{"compound": "α-cristobalite SiO2(101) with single silanols (one OH per surface Si) at 4.9 per nm²", "system": "reaction O-MoCl4* + HCOOH → O-MoCl3(O2CH)* + HCl (co-reactant's ligand exchange; following O-H* + MoCl5 → O-MoCl4* + HCl; the grafted Mo is bonded to one O of the surface), 1.63 nm² supercell", "method": "HSE06-D3(BJ)//r2SCAN+rVV10 with a ωB97M-V cluster correction", "remark": "r2SCAN+rVV10 missed its lab check on barriers; a lower path may exist", "activation energy from the adsorbed state [eV]": 0.90, "saddle-point energy relative to the separated reactants [eV]": 0.03, "reverse activation energy from the adsorbed products [eV]": 0.15}
{"compound": "beta-Si3N4 (0001) surface, 6.0 NH2/nm² + 6.0 NH/nm²", "system": "reaction N-H* + Hf(OtBu)4 → N-Hf(OtBu)3* + tBuOH (first ligand exchange), 1.50 nm² supercell", "method": "rev-vdW-DF2//r2SCAN+rVV10", "remark": "r2SCAN+rVV10 missed its lab check on barriers", "activation energy from the adsorbed state [eV]": 0.99, "saddle-point energy relative to the separated reactants [eV]": 0.22, "reverse activation energy from the adsorbed products [eV]": 0.38, "overall energy barrier including desorption (largest rise from any state to a later one) [eV]": 0.99}
{"compound": "Si(111) surface with its remaining dangling bonds terminated by H", "system": "reaction SiHCl3(g) → SiCl3* + H* (dissociative adsorption) at two neighbouring top atoms (bare Si and bare Si), 1.15 nm² supercell", "method": "rev-vdW-DF2//r2SCAN+rVV10", "remark": "r2SCAN+rVV10 missed its lab check on barriers", "activation energy from the adsorbed state [eV]": 0.01, "saddle-point energy relative to the separated reactants [eV]": -0.36, "E_a,rev [eV]": 2.28, "energetic span of the reaction path (largest rise from any state to a later one) [eV]": 0.01}
{"compound": "pristine Ru(0001)", "system": "reaction NMe3 → C3H8N* + H* (by C-H scission; NMe3 = trimethylamine), surface cell area 1.01 nm²", "method": "RPBE//r2SCAN+rVV10", "remark": "r2SCAN+rVV10 missed its lab check on barriers", "activation barrier from the adsorbed state [eV]": 0.77, "E_TS − E(separated reactants) [eV]": 0.73}
{"compound": "otherwise adsorbate-free Si0.5Ge0.5(001) 2×1 surface, epitaxially strained to Si (−2.0%)", "system": "reaction SiHCl2* → SiCl2* + H* (decomposition of an adsorbed fragment; the group's H moves to a surface Si atom that is three or more bonds from its site, and its Si atom bonds to a surface Ge atom that is two bonds from its site) at the two atoms of one dimer (Si-SiHCl2 and Si-H), 2.36 nm² supercell", "method": "rev-vdW-DF2//r2SCAN+rVV10", "remark": "r2SCAN+rVV10 missed its lab check on barriers; a lower path may exist; one random arrangement of the alloy; the reference surface relaxed to a lower form", "forward reaction barrier, E_a,fwd [eV]": 1.79, "E_a,rev [eV]": 2.08}
{"compound": "amorphous Al2O3 with 7.2 OH per nm²", "system": "reaction O-H* + Ru(EtCp)2 → O-Ru(EtCp)* + EtCpH (Ru(EtCp)2 = bis(ethylcyclopentadienyl)ruthenium), 1.11 nm² cell", "method": "HSE06-D3(BJ)//r2SCAN+rVV10", "remark": "r2SCAN+rVV10 missed its lab check on barriers; includes a surface proton's move; one patch of a glass that a learned potential made; the slab has a lower form", "activation barrier from the adsorbed state [eV]": 2.23}